r2SCAN, for its lowest face run on CrSiTeO8 (#20) finished: surface energy = 0.03 J/m², ionization potential of the surface = 9.10 eV
r2SCAN, for its lowest face run on Cs2La2Ti3O10 (I4/mmm) finished: surface energy = 0.07 J/m², ionization potential of the surface = 2.84 eV
r2SCAN, for its lowest face run on CuZr2Si2PSe (#129) finished: surface energy = 0.13 J/m², work function = 4.87 eV
r2SCAN+rVV10, for its lowest face run on CsK4Zr8W52Bi8 (P4/mmm) finished: surface energy = 0.11 J/m², work function = 2.13 eV
r2SCAN+rVV10, for its lowest face run on titanium nitride fluoride (#123) finished: surface energy = 0.76 J/m², work function = 7.77 eV
r2SCAN+U+rVV10, for its lowest face run on TaCo2SbO6 (#147) finished: surface energy = 0.15 J/m², ionization potential of the surface = 4.98 eV
r2SCAN, for its lowest face run on AlSc2Cu7Ba4O6 (#44) finished: surface energy = 0.59 J/m², work function = 1.73 eV
r2SCAN, for its lowest face run on HfSc8B12N2F (#160) finished: surface energy = 0.18 J/m², work function = 3.78 eV
r2SCAN, for its lowest face run on zirconium(IV) nitride (#12) finished: surface energy = 1.10 J/m², ionization potential of the surface = 5.44 eV
r2SCAN+rVV10, for its lowest face run on NbSc2Ba5O9Br2 (#99) finished: surface energy = 0.20 J/m², work function = 3.21 eV
r2SCAN+rVV10, for its lowest face run on Mg17Rb2Te18 (#115) finished: surface energy = 0.19 J/m², ionization potential of the surface = 2.10 eV
r2SCAN, for its lowest face run on Pd3Pt3Pb2Si (P-62m) finished: surface energy = 0.96 J/m², work function = 4.44 eV
r2SCAN, for its lowest face run on Sn2Zr3B4 (#164) finished: surface energy = 0.61 J/m², work function = 4.90 eV
r2SCAN, for its lowest face run on Ba5Ag6C32 (P2/m) finished: surface energy = 0.24 J/m², work function = 2.55 eV
r2SCAN+rVV10, for its lowest face run on Na2Ba4C12H7 (#164) finished: surface energy = 0.38 J/m², work function = 3.33 eV
r2SCAN, for its lowest face run on TaZrC2 (#166) finished: surface energy = 1.67 J/m², work function = 3.44 eV
r2SCAN+rVV10, for its lowest face run on Th5SrSb3 (#139) finished: surface energy = 0.52 J/m², work function = 1.93 eV
r2SCAN+rVV10, for its lowest face run on Y6KO6 (#139) finished: surface energy = 0.39 J/m², work function = 1.52 eV
r2SCAN, for its lowest face run on Mg2Sc2Tb3SrGe4H3 (#129) finished: surface energy = 0.33 J/m², work function = 1.79 eV
r2SCAN, for its lowest face run on PbHgTi5B8 (#156) finished: surface energy = 0.33 J/m², work function = 4.58 eV
PBEsol, for its lowest face run on Bi8W44Zr8Cs (#123) finished: surface energy = 0.14 J/m², work function = 1.72 eV
r2SCAN+rVV10, for its lowest face run on MoTa2BAs (#63) finished: surface energy = 0.47 J/m², work function = 4.54 eV
r2SCAN, for its lowest face run on La2YThN4 (P2/m) finished: surface energy = 0.87 J/m², work function = 1.45 eV
r2SCAN, for its lowest face run on NaTa7W10Sb2 (P4/mmm) finished: surface energy = 0.33 J/m², work function = 1.61 eV